Simulation summary

ion-pair production in the gas phase (e + W(CO)$_3$(NH$_3$) → CO⁺ + W(CO)$_2$(NH$_3$)⁻ + e)
functional: PBE0-D3(BJ)//ωB97X-D3(BJ)
remark: not checked against measurements
thermodynamic threshold energy at 0 K: 16.23 eV

gas-phase ion-pair formation e⁻ + BH3(SMe2) → BH2(SMe2)⁺ + H⁻ + e⁻
functional: ωB97M-V//ωB97X-D3(BJ)
remark: not checked against measurements
thermodynamic threshold energy at 0 K: 9.08 eV